Calculated properties

Compound; Space group; Case; Method; Remark; Result
ordered Ge0.25Si0.75; P-4m2, #115; K atom occupying a Ge lattice site, an ordered alloy; r2SCAN; -; "nearest-neighbour K–Si distance, charge state 0 2.92 Å; Δr(K) from the lattice site, q = 0 1.10 Å"
zinc blende Ge0.5Si0.5; -; K interstitial defect; HSE06; -; nearest-neighbour K–Si distance, charge state +1 2.58 Å
3C-silicon carbide; -; K atom occupying a C lattice site; DD-RSH-CAM; this charge state isn't settled; "nearest-neighbour K–Si distance, charge state +4 2.57 Å; Δr(K) from the lattice site, q = +4 0.05 Å; nearest-neighbour K–Si distance, charge state +3 2.59 Å; Δr(K) from the lattice site, q = +3 0.07 Å; nearest-neighbour K–Si distance, charge state +2 2.61 Å; Δr(K) from the lattice site, q = +2 0.07 Å"